First-principles data

* AlN in the NaCl (B1) structure containing 8.33% magnesium and 4.17% vanadium on the metal sites, σ = 0, single SQS configuration, Al₄₂Mg₄V₂N₄₈: DFT-r2SCAN (remark: the same calculation in r2SCAN+rVV10 missed its lab check) total energy difference with respect to the wurtzite phase 302.9 meV per formula unit
* GaN in the NaCl (B1) structure containing 2.08% lithium and 4.17% silicon on the metal sites, σ = 0, single SQS configuration, Ga₄₅Si₂LiN₄₈: DFT-r2SCAN (remark: the same calculation in r2SCAN+rVV10 missed its lab check) total energy difference with respect to the wurtzite phase 905.5 meV per formula unit
* rock salt GaN with Cr on 8.33% of the cation sites, stress-free, one quasi-random Ga44Cr4N48 cell: DFT (LDA) (remark: the same calculation in r2SCAN+rVV10 missed its lab check; an electronic state is unsure) total energy difference with respect to the wurtzite phase 685.6 meV per formula unit
* GaN in the NaCl (B1) structure containing 2.08% lithium and 4.17% hafnium on the metal sites, σ = 0, single SQS configuration, Ga₄₅Hf₂LiN₄₈: r2SCAN+rVV10 (remark: this method missed its lab check) total energy difference with respect to the wurtzite phase 771.2 meV per formula unit
* zinc blende Al0.75Sc0.25N with compensating vacancies on 2.08% of the cation sites and compensating vacancies on 2.08% of the N sites, stress-free, one quasi-random Al35Sc12N47 cell: DFT-PBEsol (remark: not checked against measurements) total energy difference with respect to the wurtzite phase 118.2 meV per formula unit
* Sr-Ti co-doped h-BN-like AlN (8.33% Sr, 8.33% Ti of cation sites), constrained to be planar, σ = 0, single SQS configuration, Al₄₀Sr₄Ti₄N₄₈: DFT-r2SCAN (remark: not checked against measurements) total energy difference with respect to the wurtzite phase 272.5 meV per formula unit
* Sr-Sn co-doped h-BN-like AlN (8.33% Sr, 8.33% Sn of cation sites), constrained to be planar, σ = 0, single SQS configuration, Al₄₀Sr₄Sn₄N₄₈: r2SCAN+rVV10 (remark: not checked against measurements) total energy difference with respect to the wurtzite phase 308.3 meV per formula unit
* zinc blende Al0.75Sc0.25N with Ca on 4.17% of the cation sites and Hf on 4.17% of the cation sites, stress-free, one quasi-random Al32Sc12Hf2Ca2N48 cell: HSE06 on r2SCAN+rVV10 geometries (remark: not checked against measurements) total energy difference with respect to the wurtzite phase 130.1 meV per formula unit
* zinc blende ZnO with Mn on 25% of the cation sites, stress-free, one quasi-random Zn36Mn12O48 cell: DFT-r2SCAN (remark: not checked against measurements; an electronic state is unsure; a structure has almost no gap, so the k-mesh may be too coarse) total energy difference with respect to the wurtzite phase 16.9 meV per formula unit
* Li-Ta co-doped h-BN-like GaN (16.7% Li, 16.7% Ta of cation sites), constrained to be planar, σ = 0, single SQS configuration, Ga₃₂Li₈Ta₈N₄₈: DFT-PBEsol (remark: not checked against measurements) total energy difference with respect to the wurtzite phase 150.8 meV per formula unit
* layered hexagonal (held flat) AlN with Ga on 8.33% of the cation sites and La on 8.33% of the cation sites, stress-free, one quasi-random Al40Ga4La4N48 cell: DFT-PBEsol (remark: not checked against measurements) total energy difference with respect to the wurtzite phase 256.5 meV per formula unit
* calcium and titanium co-doped zinc blende Al₀.₆₇Sc₀.₃₃N, 2.08 at.% Ca and 2.08 at.% Ti on the cation sublattice, σ = 0, single SQS configuration, Al₃₀Sc₁₆TiCaN₄₈: DFT-r2SCAN (remark: not checked against measurements) total energy difference with respect to the wurtzite phase 116.7 meV per formula unit
* B3-type ZnO:Zr with cation-site occupancies of 2.08% Zr and 2.08% compensating vacancies, σ = 0, single SQS configuration, Zn₄₆ZrO₄₈: HSE06 on r2SCAN+rVV10 geometries (remark: not checked against measurements) total energy difference with respect to the wurtzite phase 27.7 meV per formula unit
* AlN in the NaCl (B1) structure containing 8.33% beryllium and 8.33% silicon on the metal sites, σ = 0, single SQS configuration, Al₄₀Be₄Si₄N₄₈: r2SCAN+rVV10 (remark: this method missed its lab check) total energy difference with respect to the wurtzite phase 370.0 meV per formula unit
* Al₀.₆₇Sc₀.₃₃N in the NaCl (B1) structure containing 8.33% calcium and 8.33% titanium on the metal sites, σ = 0, single SQS configuration, Al₂₄Sc₁₆Ti₄Ca₄N₄₈: HSE06 on r2SCAN+rVV10 geometries (remark: the same calculation in r2SCAN+rVV10 missed its lab check) total energy difference with respect to the wurtzite phase 71.8 meV per formula unit
* rock salt Zn0.67Mg0.33O with Li on 4.17% of the cation sites and compensating vacancies on 2.08% of the O sites, stress-free, one quasi-random Zn30Mg16Li2O47 cell: r2SCAN+rVV10 (remark: this method missed its lab check) total energy difference with respect to the wurtzite phase -14.7 meV per formula unit
* rock salt Al0.75Sc0.25N with C on 2.08% of the anion sites and O on 2.08% of the anion sites, σ = 0, single SQS configuration, Al₃₆Sc₁₂CN₄₆O: r2SCAN+rVV10 (remark: this method missed its lab check) total energy difference with respect to the wurtzite phase 167.2 meV per formula unit
* B3-type Zn₀.₆₇Mg₀.₃₃O:Ce with cation-site occupancies of 2.08% Ce and 2.08% compensating vacancies, σ = 0, single SQS configuration, Zn₃₀Mg₁₆CeO₄₈: r2SCAN+rVV10 (remark: not checked against measurements) total energy difference with respect to the wurtzite phase 30.4 meV per formula unit
* rock salt Zn0.67Mg0.33O with Ga on 8.33% of the cation sites and compensating vacancies on 4.17% of the cation sites, stress-free, one quasi-random Zn26Mg16Ga4O48 cell: r2SCAN+rVV10 (remark: this method missed its lab check) total energy difference with respect to the wurtzite phase -33.0 meV per formula unit
* rock salt GaN with Be on 25% of the cation sites and Hf on 25% of the cation sites, stress-free, one quasi-random Ga24Be12Hf12N48 cell: r2SCAN+rVV10 (remark: this method missed its lab check) total energy difference with respect to the wurtzite phase 407.0 meV per formula unit
* lithium and silicon co-doped zinc blende AlN, 2.08 at.% Li and 4.17 at.% Si on the cation sublattice, σ = 0, single SQS configuration, Al₄₅Si₂LiN₄₈: DFT-PBEsol (remark: not checked against measurements) total energy difference with respect to the wurtzite phase 52.1 meV per formula unit
* ZnO in the flat-layer P6_3/mmc-type hexagonal structure (planarity imposed), 16.7% of cation sites occupied by Co, σ = 0, single SQS configuration, Zn₄₀Co₈O₄₈: HSE06 on r2SCAN+rVV10 geometries (remark: not checked against measurements; a structure has almost no gap, so the k-mesh may be too coarse) total energy difference with respect to the wurtzite phase 135.3 meV per formula unit
* AlN in the NaCl (B1) structure containing 8.33% calcium and 8.33% tin on the metal sites, σ = 0, single SQS configuration, Al₄₀Ca₄Sn₄N₄₈: DFT (LDA) (remark: the same calculation in r2SCAN+rVV10 missed its lab check) total energy difference with respect to the wurtzite phase 237.9 meV per formula unit
* zinc and hafnium co-doped zinc blende Al₀.₇₅Sc₀.₂₅N, 4.17 at.% Zn and 4.17 at.% Hf on the cation sublattice, σ = 0, single SQS configuration, Al₃₂Sc₁₂Hf₂Zn₂N₄₈: HSE06 on r2SCAN+rVV10 geometries (remark: not checked against measurements) total energy difference with respect to the wurtzite phase 112.5 meV per formula unit
* AlN in the NaCl (B1) structure containing 8.33% lithium and 16.7% hafnium on the metal sites, σ = 0, single SQS configuration, Al₃₆Hf₈Li₄N₄₈: r2SCAN+rVV10 (remark: this method missed its lab check) total energy difference with respect to the wurtzite phase 151.6 meV per formula unit
* cubic (B1) ZnO with 8.33% Na on the cation sublattice and 4.17% compensating vacancies on the O sublattice, σ = 0, single SQS configuration, Zn₄₄Na₄O₄₆: DFT-PBEsol (remark: the same calculation in r2SCAN+rVV10 missed its lab check) total energy difference with respect to the wurtzite phase 135.9 meV per formula unit
* B3-type Zn₀.₆₇Mg₀.₃₃O:Ce with cation-site occupancies of 4.17% Ce and 4.17% compensating vacancies, σ = 0, single SQS configuration, Zn₂₈Mg₁₆Ce₂O₄₈: DFT-r2SCAN (remark: not checked against measurements) total energy difference with respect to the wurtzite phase 26.9 meV per formula unit
* h-BN-like Zn₀.₆₇Mg₀.₃₃O with 4.17% Sn and 4.17% compensating vacancies on the cation sublattice, constrained to be planar, σ = 0, single SQS configuration, Zn₂₈Mg₁₆Sn₂O₄₈: HSE06 on r2SCAN+rVV10 geometries (remark: not checked against measurements) total energy difference with respect to the wurtzite phase 25.1 meV per formula unit
* cation-anion co-doped bulk Al₀.₆₇Sc₀.₃₃N in the graphite-like hexagonal phase (sheets held planar, Si replacing 2.08% of cations and C replacing 2.08% of anions), σ = 0, single SQS configuration, Al₃₁Sc₁₆SiCN₄₇: DFT-r2SCAN (remark: not checked against measurements) total energy difference with respect to the wurtzite phase 101.4 meV per formula unit
* zinc blende AlN doped with 25% Y on the cation sites, σ = 0, single SQS configuration, Al₃₆Y₁₂N₄₈: r2SCAN+rVV10 (remark: not checked against measurements) total energy difference with respect to the wurtzite phase -66.1 meV per formula unit
* AlN in the NaCl (B1) structure containing 16.7% lithium and 16.7% tantalum on the metal sites, σ = 0, single SQS configuration, Al₃₂Li₈Ta₈N₄₈: DFT-PBEsol (remark: the same calculation in r2SCAN+rVV10 missed its lab check) total energy difference with respect to the wurtzite phase -80.3 meV per formula unit
* rock salt AlN with Mg on 12.5% of the cation sites and Hf on 12.5% of the cation sites, stress-free, one quasi-random Al36Mg6Hf6N48 cell: DFT-r2SCAN (remark: the same calculation in r2SCAN+rVV10 missed its lab check) total energy difference with respect to the wurtzite phase 259.4 meV per formula unit